Simulation summary

Al2NP (space group R3m) was studied in GGA-PBEsol, where its elastic constant C44 equals 48.26 GPa, its Poisson's ratio (Hill average) equals 0.322, its Vickers hardness (empirical estimate) equals 6.799 GPa, its longitudinal speed of sound in a polycrystal equals 7.890 km/s, its transverse speed of sound in a polycrystal equals 4.047 km/s and its elastic Debye temperature equals 547.9 K.

B substituting for Si in α-cristobalite SiO2 (space group P41212) (1 in 8) was studied in revPBE+D3(BJ), where its net spin moment of the cell equals 1 μB and its largest spin moment on one atom equals 0.199 μB.

CdCaI4 (space group P2/m) was studied in PBE+D3(BJ), where its bulk modulus equals 15 GPa.

Al2Ga2InAs5 (space group Imm2) was studied in DFT-LDA, where its computed band gap equals 0.70 eV.

The (11-20) face of In4NAs3 (space group R3m) (4.1 Å thick film) was studied in DFT-LDA, where its surface energy equals 0.41 J/m2.

β-InSe (space group P63/mmc) was studied in r2SCAN+D3(BJ), where its lowest optical phonon at the zone centre (negative if imaginary) equals 16.80 cm⁻¹.

MoAsF (space group R3m) was studied in PBE+D3(BJ), where its lattice constant a equals 3.031 Å, its lattice constant c equals 18.05 Å, its density equals 6.586 g/cm³, its mean distance to the nearest neighbour equals 2.306 Å and its mean spacing of the layers equals 6.018 Å.

Within HSEsol, the (110) face of chalcopyrite InCuSe2 (8.1 Å thick film) is found to have an electron affinity of 4.23 eV. When InCuSe2 (chalcopyrite, I-42d) is measured, the electron affinity is 4.58 eV (300 K).

CrKAs2S7 (space group C2) was studied in GGA-PBE, where its largest spin moment on one atom equals 2.543 μB.

The (110) face of zincblende GaN (space group F-43m) (9.5 Å thick film) was studied in GGA-PBE, where its electron affinity equals 4.07 eV. Experimentally, GaN (P63mc) has an electron affinity of 4 eV.

The (001) surface of YSc2N3 (space group Cmcm) (9.3 Å film) was studied in r²SCAN, where its electron affinity equals 2.79 eV.

SnPbSTe (space group R3m) was studied in HSE, where its computed band gap equals 0.34 eV.

Within r²SCAN, the (110) face of rocksalt EuO (8.8 Å thick film) is found to have a magnetic moment of 3.50 μB/atom.

The (11-20) face of AlGa2PAs2 (space group P3m1) (6.0 Å thick film) was studied in PET-OMAD-S (machine-learned potential), where its surface energy equals 0.77 J/m2.

Within DFT-LDA, the (11-20) face of NiAs-type BiPt (6.5 Å thick film) is found to have a surface energy of 0.94 J/m2.

Within GGA-PBE, YLa (space group P3m1) is found to have an elastic constant C13 of 14.13 GPa, an elastic constant C33 of 66.77 GPa, an elastic constant C44 of 18.81 GPa, a Poisson's ratio (Hill average) of 0.240, a longitudinal speed of sound in a polycrystal of 3.296 km/s and a transverse speed of sound in a polycrystal of 1.927 km/s.

Within AM05, the (010) face of ordered Ta0.5Nb0.5 (space group Cmme) (7.0 Å thick film) is found to have a surface energy of 2.62 J/m2.

The (100) face of BeLiAs (space group P4/nmm) (11.3 Å thick film) was studied in AM05, where its ionization potential equals 4.13 eV.

Mo2WNb2 (space group Fmm2) was studied in MACE-MPA-0 (machine-learned potential), where its lowest optical phonon at the zone centre (negative if imaginary) equals 71.38 cm⁻¹.

The (0001) surface of hcp Ag (space group P63/mmc) (4.7 Å film) was studied in RPBE, where its work function equals 4.39 eV. Experimentally, Ag (fcc, Fm-3m) has a work function of 4.3 eV.

Within r²SCAN, Janus PtSSe (space group P3m1) (remark: doubtful) is found to have a density of states within about 0.2 eV of the Fermi level of 0.112 states/eV per atom.

Within GGA-PBE, a free-standing 2D crystal of PbFCl-type CaHBr (N = 2 layers) is found to have an ionization potential of 6.98 eV.

A neutral Al self-interstitial in AlInO3 (space group R3m) (35 atoms per supercell, pure elements as reference) was studied in r²SCAN (remark: doubtful: it includes the strain energy of another functional's geometry), where its formation energy equals 2.80 eV.

A free-standing 2D crystal of TiSSe (space group P3m1) (N = 2 layers) was studied in DFT-LDA, where its cleavage energy equals 0.37 J/m2.